Computed values

| formula | space group | case | method | remark | result |
|---|---|---|---|---|---|
| clean W(110) surface | - | N atom (bonded to 2 C and Zr, and to W of the surface; one of 2 alike) of intact adsorbed ZrCp(NMe2)3, areal coverage of 0.88 per square nanometer | PBEsol ΔSCF on r²SCAN+rVV10 geometries | not checked against measurements; partly dissociated, with a bond stretched by over 18% | core-level N 1s binding-energy shift (relative to N bonded to 2 C and Zr in gaseous ZrCp(NMe2)3, a mean over 3 such atoms, after adding the adsorbate-free surface's work function) 0.78 eV |
| (2×1)-reconstructed Si(100) surface with one Si–OH and one Si–H per dimer, all Si–OH on the same side of the row | - | N atom (in a molecule with no bond to the surface; bonded to 2 H and C; accepting an H bond from O, donating an H bond to O) of intact adsorbed BuNH2, areal coverage of 0.85 per square nanometer | HSE06 ΔSCF on r²SCAN+rVV10 geometries | not checked against measurements; the surface is metastable, as it has a lower form | core-level N 1s binding-energy shift (relative to N bonded to 2 H and C in gaseous BuNH2) -1.11 eV |
| hydroxylated monoclinic HfO2(-111), with 2.3 terminal OH and 2.3 bridging OH per nm² | - | N atom (in C6H18HfN3; bonded to 2 C and Hf) of the adsorbed product of the step O-H* + HfCp(NMe2)3 → O-Hf(NMe2)3* + CpH, coverage 0.76 per nm² | HSE06 ΔSCF on r²SCAN+rVV10 geometries | not checked against measurements; the product may have lower forms | core-level N 1s binding-energy shift relative to N bonded to 2 C and Hf in gaseous HfCp(NMe2)3, a mean over 3 such atoms -0.13 eV |
| Si3N4 on polar GaN surfaces | - | N atom (bonded to 4 Ga at 1.87 to 2.02 Å; 3.2 Å from the defect's centre; 5.9 Å into the GaN from the interface at the N face (000-1) of GaN) at an N vacancy (charge +3; 6.0 Å into the GaN from the interface at the N face (000-1) of GaN) in a stack | HSE06 ΔSCF | atoms' shifts narrowly missed their lab check; one small model of the interface | shift in the nitrogen 1s core-electron binding energy from its mean inside the pristine GaN 1.42 eV |
| bare RuAl (110) substrate | - | N atom (in C11H22HfN3; bonded to 2 C and Hf; one of 2 alike) of reacted HfCp(NMe2)3 (split into C11H22HfN3 (on Al and Ru) and H (on Ru)), areal coverage of 1.00 per square nanometer | PBEsol ΔSCF on r²SCAN+rVV10 geometries | not checked against measurements; other products may be lower; the hole is probably overscreened in this small cell | core-level N 1s binding-energy shift (relative to N bonded to 2 C and Hf in gaseous HfCp(NMe2)3, a mean over 3 such atoms, after adding the adsorbate-free surface's work function) -0.28 eV |
| Ru(0001) with 1 ML of H in fcc sites | - | N atom (in a molecule with no bond to the surface; bonded to 2 C and Hf; one of 3 alike) of intact adsorbed HfCp(NMe2)3, areal coverage of 0.99 per square nanometer | RPBE ΔSCF on r²SCAN+rVV10 geometries | not checked against measurements; at best metastable, as a reacted form is lower | core-level N 1s binding-energy shift (relative to N bonded to 2 C and Hf in gaseous HfCp(NMe2)3, a mean over 3 such atoms, after adding the adsorbate-free surface's work function) -0.68 eV |
| monoclinic ZrO2(-111) hydroxylated to 4.5 bridged OH groups/nm² | - | N atom (in C9H17N2Zr; bonded to 2 C and Zr, and to Zr of the surface; one of 2 alike) of the adsorbed product of the step O-H* + ZrCp(NMe2)3 → O-Zr(C5H5)(NMe2)2* + HNMe2, areal coverage of 0.75 per square nanometer | r²SCAN ΔSCF on r²SCAN+rVV10 geometries | not checked against measurements; the product may have lower forms | N 1s core-level shift (CLS) vs. gas-phase CpZr(NMe2)3 N bonded to 2 C and Zr, mean of 3 alike atoms -0.18 eV; initial-state part of the N 1s shift (relative to N bonded to 2 C and Zr in gaseous ZrCp(NMe2)3, a mean over 3 such atoms) 0.87 eV; final-state (screening) part of the N 1s shift (relative to N bonded to 2 C and Zr in gaseous ZrCp(NMe2)3, a mean over 3 such atoms) -1.05 eV |
| unfunctionalized (10-10) face of ZnO in the wurtzite structure | - | N atom (in C4H10N; bonded to 2 C, and to 2 Zn of the surface) of the adsorbed product of the step SiH2(NEt2)2 → SiH2(NEt2)* + NEt2*, areal coverage of 0.75 per square nanometer | HSE06 ΔSCF on r²SCAN+rVV10 geometries | not checked against measurements; the product may have lower forms | core-level N 1s binding-energy shift relative to N bonded to 2 C and Si in gaseous SiH2(NEt2)2 -0.42 eV |
| Si3N4 on the polar faces of Al0.25Ga0.75N | - | N atom (bonded to 3 Si at 1.66 to 1.85 Å; 1.7 Å from the defect's centre; 3.6 Å into the amorphous Si3N4 from the interface at the N face (000-1) of Al0.25Ga0.75N) at a Si dangling bond (backed by three N) (charge +1; 4.9 Å into the amorphous Si3N4 from the interface at the N face (000-1) of Al0.25Ga0.75N) in a stack | r²SCAN ΔSCF on HSE06 geometries | atoms' shifts narrowly missed their lab check; one small model of the interface; includes this model's interface dipole | shift in the nitrogen 1s core-electron binding energy from its mean inside the pristine Al0.25Ga0.75N 1.23 eV |
| α-cristobalite SiO2(101) with a surface OCH3 density of 4.9 nm⁻² | - | N atom (in C2H6N; bonded to 2 C, and to C of the surface) of reacted SiMe3(NMe2) (split into C3H9Si (on O) and C3H9N (with CH3 from the slab, with no bond to the surface)), areal coverage of 0.61 per square nanometer | HSE06 ΔSCF on r²SCAN+rVV10 geometries | not checked against measurements; other products may be lower | N 1s core-level shift relative to N bonded to 2 C and one Si in gas-phase SiMe3(NMe2) 0.16 eV |
| SiO2 on Si3N4 | - | N atom (bonded to 1 N at 1.49 Å, 2 Si at 1.81 to 1.88 Å and 1 Al at 1.97 Å; bonded to the added Al; 2.7 Å into the amorphous Si3N4 from the interface) at a Si dangling bond (backed by three N) with Al in place of the Si (charge +2; 1.4 Å into the amorphous Si3N4 from the interface) in a stack | PBEsol ΔSCF on HSE06 geometries | atoms' shifts narrowly missed their lab check; one small model of the interface; atoms move off their sites | N 1s CLS vs. mean BE inside defect-free a-Si3N4 3.52 eV; N 1s initial-state shift with respect to the average binding energy in the interior of the amorphous Si3N4 without the defect 3.62 eV; ΔBE(N 1s), final-state component, w.r.t. avg. BE inside defect-free a-Si3N4 -0.10 eV |
| β-Si3N4 | P63/m | Hf on Si's site next to P on Si's site, charge -3, atom: N with 2 Si at 1.72 to 1.77 Å, 1 P at 1.83 Å and 1 Hf at 2.37 Å, 1.8 Å from the defect | r²SCAN ΔSCF | such values missed their lab check | N 1s core-level shift relative to the same site in the perfect crystal -1.03 eV; N 1s core-level shift with respect to the site-averaged pristine bulk value -0.93 eV; initial-state N 1s binding-energy shift with respect to the corresponding site in the pristine crystal -0.61 eV; ΔE_B(N 1s) due to final-state effects (vs. the same site in the pristine host) -0.42 eV |
| clean (101) face of TiO2 in the anatase structure | - | N atom (bonded to 2 C and Si, and to Ti of the surface) of intact adsorbed SiMe3(NMe2), areal coverage of 0.86 per square nanometer | PBEsol ΔSCF on r²SCAN+rVV10 geometries | not checked against measurements | N 1s core-level shift relative to N bonded to 2 C and one Si in gas-phase SiMe3(NMe2) 0.49 eV |
| bare hexagonal La2O3(0001) | - | N atom (bonded to 2 C and Si, and to La of the surface) of intact adsorbed SiMe3(NMe2), coverage 0.83 per nm² | HSE06 ΔSCF on r²SCAN+rVV10 geometries | not checked against measurements; a little less sure, as it converged slowly | N 1s core-level shift relative to N bonded to 2 C and one Si in gas-phase SiMe3(NMe2) -0.13 eV |
| hexagonal BN | - | nearest-neighbor N(B)–H(i) pair, at the measured lattice, charge +1, atom: N with 1 H at 1.05 Å and 3 N at 1.47 Å, part of the defect | r²SCAN ΔSCF | such values missed their lab check | ΔBE(N 1s) vs. defect-free bulk 7.57 eV; initial-state N 1s binding-energy shift with respect to the pristine crystal 7.94 eV; screening contribution to the N 1s binding-energy shift with respect to the pristine crystal -0.37 eV |
| surface-hydroxylated (0001) α-Al2O3 (areal density of bridging OH = 15.3 nm⁻²) | - | N atom (in a molecule with no bond to the surface; bonded to H, C and Si; accepting an H bond from O) of intact adsorbed SiH2(NHtBu)2, areal coverage of 0.73 per square nanometer | PBEsol ΔSCF on r²SCAN+rVV10 geometries | not checked against measurements | core-level N 1s binding-energy shift (relative to N bonded to H, C and Si in gaseous SiH2(NHtBu)2) -0.71 eV |
| pristine NiSi(010) in the Pnma setting with b as the smallest lattice parameter | - | N atom (bonded to 2 C and Zr; one of 2 alike) of intact adsorbed Zr(NEtMe)4, areal coverage of 0.44 per square nanometer | RPBE ΔSCF on r²SCAN+rVV10 geometries | not checked against measurements; the thin slab distorts; the surface is metastable, as it has a lower form; partly dissociated, with a bond stretched by over 18% | core-level N 1s binding-energy shift (relative to N bonded to 2 C and Zr in gaseous Zr(NEtMe)4, after adding the adsorbate-free surface's work function) -0.08 eV |
| bare Ge(100) p(2×2) surface with tilted dimers | - | N atom (bonded to N and C, and to Ge of the surface) of intact adsorbed benzotriazole, areal coverage of 0.78 per square nanometer | HSE06 ΔSCF on r²SCAN+rVV10 geometries | not checked against measurements; less sure, as electrons probably drifted into a level that the hole pulls down | core-level N 1s binding-energy shift (relative to N bonded to N and C in gaseous benzotriazole) 0.47 eV |
| wurtzite GaN | - | nearest-neighbor Be(Ga)–In(Ga) pair, charge -1, atom: N with 1 Be at 1.78 Å, 2 Ga at 1.92 to 1.93 Å and 1 In at 2.09 Å, 1.8 Å from the defect | r²SCAN ΔSCF | such values missed their lab check | ΔBE(N 1s) vs. defect-free bulk -0.98 eV; initial-state N 1s binding-energy shift with respect to the pristine crystal -0.97 eV; screening contribution to the N 1s binding-energy shift with respect to the pristine crystal -0.01 eV |
| Si0.5Ge0.5(100)-2×1 with 1 ML of Cl (one on every dimer atom) | - | N atom (in C8H24HfN4; bonded to 2 C and Hf, and to Si of the surface) of reacted Hf(NMe2)4 (turned into C8H24ClHfN4 (with Cl from the slab, on Si)), areal coverage of 0.82 per square nanometer | PBEsol ΔSCF on r²SCAN+rVV10 geometries | not checked against measurements; one random arrangement of the alloy; other products may be lower | N 1s binding energy shift relative to N bonded to 2 C and one Hf in gas-phase TDMAH 1.36 eV |
| clean Co(0001) surface | - | N atom (in C5H16NSi2; bonded to H and 2 Si, and to Co of the surface) of reacted SiMe3(NHSiMe3) (split into C5H16NSi2 (on Co) and CH3 (on Co)), areal coverage of 0.68 per square nanometer | r²SCAN ΔSCF on r²SCAN+rVV10 geometries | not checked against measurements; other products may be lower | core-level N 1s binding-energy shift (relative to N bonded to H and 2 Si in gaseous SiMe3(NHSiMe3), after adding the adsorbate-free surface's work function) -0.34 eV; initial-state part of the N 1s shift (relative to N bonded to H and 2 Si in gaseous SiMe3(NHSiMe3), after adding the adsorbate-free surface's work function) 2.26 eV; final-state (screening) part of the N 1s shift (relative to N bonded to H and 2 Si in gaseous SiMe3(NHSiMe3), after adding the adsorbate-free surface's work function) -2.60 eV |
| SiO2 on polar Al0.25Ga0.75N surfaces | - | N atom (bonded to 1 Al at 1.93 Å, 1 Si at 1.97 Å and 3 Ga at 1.97 to 2.31 Å; bonded to the added Si; 3.6 Å into the Al0.25Ga0.75N from the interface at the metal face (0001) of Al0.25Ga0.75N) at a Ga dangling bond (backed by three N) with Si in place of the Ga (charge +2; 1.6 Å into the Al0.25Ga0.75N from the interface at the metal face (0001) of Al0.25Ga0.75N) in a stack | r²SCAN ΔSCF on HSE06 geometries | atoms' shifts narrowly missed their lab check; one small model of the interface | shift in the nitrogen 1s core-electron binding energy from its mean inside the pristine Al0.25Ga0.75N 1.47 eV |
| TaN(001)/m-HfO2(001)/TaN(001) stack | - | N atom (bonded to 1 Ta at 1.97 Å and 2 Hf at 2.02 to 2.08 Å; 0.2 Å from the defect's centre; 1.9 Å into the monoclinic HfO2(001) from the electrode's outer plane) at an O vacancy (2.0 Å into the monoclinic HfO2(001) from the electrode's outer plane) in a stack | r²SCAN ΔSCF | atoms' shifts narrowly missed their lab check; one small model of the interface; the stack has a lower, rebuilt form; atoms move off their sites | XPS binding-energy shift of N 1s from the same atom's defect-free value -0.49 eV |